DFT results

[r²SCAN] Ti2Co2CuAl5 (space group P4/mbm): V_zz(Ti) = -7.17 ×10²¹ V/m², Ti quadrupolar asymmetry parameter η_Q = 0.12, magnitude of C_Q(Ti) = 42.8 MHz, highest pure quadrupole resonance frequency of titanium = 9.17 MHz, V_zz(Co) = 3.08 ×10²¹ V/m², Co quadrupolar asymmetry parameter η_Q = 0.58
[r²SCAN] CoCu7 (space group Fm-3m): V_zz(Co) = 0.21 ×10²¹ V/m², Co quadrupolar asymmetry parameter η_Q = 0.00, magnitude of C_Q(Co) = 2.09 MHz, highest pure quadrupole resonance frequency of cobalt = 0.448 MHz
[r²SCAN] V6MoIr (space group Amm2): V_zz(Mo) = -3.34 ×10²¹ V/m², Mo quadrupolar asymmetry parameter η_Q = 0.19, magnitude of C_Q(Mo) = 1.78 MHz, highest pure quadrupole resonance frequency of molybdenum = 0.530 MHz
[r²SCAN] La3Pd2CuAl3 (space group P-62m): V_zz(Al) = 0.55 ×10²¹ V/m², Al quadrupolar asymmetry parameter η_Q = 0.27, magnitude of C_Q(Al) = 1.95 MHz, highest pure quadrupole resonance frequency of aluminum = 0.577 MHz
[r²SCAN+rVV10] SrYAuTeSe2 (space group Cmcm): V_zz(Te) = -19.0 ×10²¹ V/m², Te quadrupolar asymmetry parameter η_Q = 0.34, V_zz(Se) = 19.3 ×10²¹ V/m², Se quadrupolar asymmetry parameter η_Q = 0.16
[r²SCAN] Ba3In9Bi2 (space group Immm): V_zz(Bi) = -47.4 ×10²¹ V/m², Bi quadrupolar asymmetry parameter η_Q = 0.58, magnitude of C_Q(Bi) = 484 MHz, highest pure quadrupole resonance frequency of bismuth = 78.3 MHz
[r²SCAN+rVV10] K4PbCl6 (space group R-3c): V_zz(Pb) = -1.75 ×10²¹ V/m², Pb quadrupolar asymmetry parameter η_Q = 0.00, V_zz(Cl) = 3.72 ×10²¹ V/m², Cl quadrupolar asymmetry parameter η_Q = 0.35, magnitude of C_Q(Cl) = 7.36 MHz, highest pure quadrupole resonance frequency of chlorine = 3.75 MHz
[r²SCAN] CaInGa6 (space group Pmm2): V_zz(Ca) = 1.02 ×10²¹ V/m², Ca quadrupolar asymmetry parameter η_Q = 0.25, magnitude of C_Q(Ca) = 1.00 MHz, highest pure quadrupole resonance frequency of calcium = 0.213 MHz, V_zz(In) = 3.08 ×10²¹ V/m², In quadrupolar asymmetry parameter η_Q = 0.60
[r²SCAN+rVV10] Ag6BrCl5 (space group P3m1): V_zz(Br) = -6.27 ×10²¹ V/m², Br quadrupolar asymmetry parameter η_Q = 0.00, magnitude of C_Q(Br) = 46.8 MHz, highest pure quadrupole resonance frequency of bromine = 23.4 MHz
[r²SCAN+rVV10] MgZnSe2 (space group I-42d): V_zz(Mg) = 0.196 ×10²¹ V/m², Mg quadrupolar asymmetry parameter η_Q = 0.00, magnitude of C_Q(Mg) = 0.944 MHz, highest pure quadrupole resonance frequency of magnesium = 0.283 MHz, V_zz(Zn) = -0.31 ×10²¹ V/m², Zn quadrupolar asymmetry parameter η_Q = 0.00
[r²SCAN+rVV10] CsKGa2Cl8 (space group R-3): V_zz(Cs) = -3.93 ×10²¹ V/m², Cs quadrupolar asymmetry parameter η_Q = 0.00, magnitude of C_Q(Cs) = 0.326 MHz, highest pure quadrupole resonance frequency of cesium = 0.070 MHz, V_zz(K) = -0.023 ×10²¹ V/m², K quadrupolar asymmetry parameter η_Q = 0.00
[r²SCAN] zirconium titanate (space group P2_12_12): V_zz(Zr) = 4.85 ×10²¹ V/m², Zr quadrupolar asymmetry parameter η_Q = 0.91, magnitude of C_Q(Zr) = 20.6 MHz, highest pure quadrupole resonance frequency of zirconium = 5.54 MHz, V_zz(Ti) = -4.65 ×10²¹ V/m², Ti quadrupolar asymmetry parameter η_Q = 0.10